Calculated properties

NiCl2(10-14), reaction Ni* + Cl* + CH3COOH(g) → Ni(CH3COO)* + HCl(g) at a top Ni atom (originally bonded to 5 Cl), 1.44 nm² cell by ωB97M-V//r2SCAN+rVV10 (remark: not checked against measurements) → energy of reaction for ligand uptake 0.22 eV
YF₃(010) surface, reaction YCl2* + F* + HCl(g) → YCl3* + HF(g) at a top Y atom (originally bonded to 8 F), 1.66 nm² cell by RPBE//r2SCAN+rVV10 (remark: not checked against measurements) → energy of reaction for ligand uptake 0.37 eV
α-AlF₃(011̄2), five-coordinated site, reaction Al(acac)* + F* + Hacac(g) → Al(acac)2* + HF(g) at a top Al atom (originally bonded to 5 F), 1.92 nm² cell by HSE06-D3(BJ)//r2SCAN+rVV10 (remark: not checked against measurements; a state may be metastable) → energy of reaction for ligand uptake 0.48 eV
CdF2(111), reaction Cd* + F* + CH4(g) → Cd(CH3)* + HF(g) at a top Cd atom (originally bonded to 7 F), 1.50 nm² cell by ωB97M-V//r2SCAN+rVV10 (remark: not checked against measurements; a state may be metastable) → energy of reaction for ligand uptake 2.13 eV
LaF₃(0001) surface, reaction La* + F* + CH3SH(g) → La(SCH3)* + HF(g) at a top La atom (originally bonded to 9 F), 1.33 nm² cell by ωB97M-V//r2SCAN+rVV10 (remark: not checked against measurements) → energy of reaction for ligand uptake 0.64 eV
fluorine-passivated wurtzite ZnO(101̄0) with 11.9 fluorine atoms per nm², reaction ZnCl* + F* + HCl(g) → ZnCl2* + HF(g) at a top Zn atom (originally bonded to 4 F and 1 O), 1.34 nm² cell by RPBE//r2SCAN+rVV10 (remark: not checked against measurements; a state may be metastable; the surface is metastable, as it has a lower form) → energy of reaction for ligand uptake -0.30 eV
HfF₄ (amorphous), reaction HfI2* + F* + SiI4(g) → HfI3* + SiFI3(g) at a top Hf atom (originally bonded to 6 F), 1.39 nm² cell by ωB97M-V//r2SCAN+rVV10 (remark: not checked against measurements; a state may be metastable; one site of one small amorphous model) → energy of reaction for ligand uptake 0.02 eV
GaF₃ (amorphous), reaction Ga(CH3)2* + F* + CH4(g) → Ga(CH3)3* + HF(g) at a top Ga atom (originally bonded to 5 F), 1.39 nm² cell by ωB97M-V//r2SCAN+rVV10 (remark: not checked against measurements; a state may be metastable; one site of one small amorphous model) → energy of reaction for ligand uptake 1.56 eV
fluorinated α-Al2O3(0001), with 10.2 F per nm², reaction Al(CO)* + CO(g) → Al(CO)2* at a top Al atom (originally bonded to 3 F and 3 O), in a rebuilt form of the surface, 1.37 nm² cell by RPBE//r2SCAN+rVV10 (remark: not checked against measurements; a state may be metastable; the starting site has a lower form; the surface has many rebuilt forms, and lower ones may exist) → energy of reaction for ligand uptake 0.39 eV
CuCl₂(001) surface, reaction Cu(NMe3)* + NMe3(g) → Cu(NMe3)2* at a top Cu atom (originally bonded to 4 Cl), 1.67 nm² cell by rev-vdW-DF2//r2SCAN+rVV10 (remark: not checked against measurements; a lower magnetic state may exist; a state may be metastable; its electronic state is in doubt) → energy of reaction for ligand uptake -0.29 eV
Y₂O₃(111) (bixbyite, Ia-3, fluorinated surface, 3.1 F/nm²), reaction Y* + F* + CH4(g) → Y(CH3)* + HF(g) at a top Y atom (originally bonded to 3 O and 3 F), 1.94 nm² cell by ωB97M-V//r2SCAN+rVV10 (remark: not checked against measurements) → energy of reaction for ligand uptake 2.98 eV
In₂O₃ (bixbyite), (111) surface, no adsorbates, reaction In(dmae)2* + Hdmae(g) → In(dmae)3* + H* (on O) (dmae = 2-dimethylaminoethoxide) at a top In atom (originally bonded to 5 O), 1.78 nm² cell by HSE06-D3(BJ)//r2SCAN+rVV10 (remark: not checked against measurements; a state may be metastable; crowded by its periodic images; the last uptake includes an O atom's return to its site) → energy of reaction for ligand uptake -0.96 eV